Calculated properties

According to r2SCAN, Ba₂CaO₆W in No. 148 has an electron density of states mass of 2.2 m_e, an effective density of conduction states at 300 K of 8.5e+19 per cm³, a distance to the next conduction band of 0.86 eV, a hole mass of 3.2 m_e, a hole density of states mass of 12 m_e and an effective density of valence states at 300 K of 1.1e+21 per cm³.
At the r2SCAN level, AgF₆Po in No. 225 shows a mean Bader basin volume (Ag) of 16.2 Å³, a mean Bader basin volume (Po) of 14.3 Å³ and a mean Bader basin volume (F) of 17.1 Å³.
At the r2SCAN level, C₄H₉Li₂MoNO₉ in No. 12 shows a r2SCAN gap without the coupling of 4.05 eV.
According to r²SCAN+U, O₆ScV₂Zr in No. 1 has a Curie Weiss temperature of -3.5 K.
At the r2SCAN level, Ir₂La₃Si₄ in No. 12 shows a colour CIELAB (L*) of 75, a colour CIELAB (a*) of 0.00, a colour CIELAB (b*) of 5 and a colour CIELAB (C*) of 5.
According to r²SCAN+rVV10, Br₆CaOs in No. 12 has an energy above hull of 71 meV/atom, a cohesive energy of 3.39 eV/atom, a density of 4.28 g/cm³ and a formation energy with spin-orbit coupling of -0.924 eV/atom.
At the HSE06 level, BiFeO₃ in No. 12 shows a calculated least direct gap of 3.33 eV and a calculated band gap with spin-orbit coupling of 3.17 eV.
According to r2SCAN, CaPd2Bi in Fm-3m has a unscreened plasma energy of free electrons of 5.13 eV, a lowest plasmon of 12.13 eV, a sunlight absorbed by an opaque piece of 45 %, a daylight through a 10 nm film of 21 % and a mean interband ε2 from 800 to 2500 nm of 12.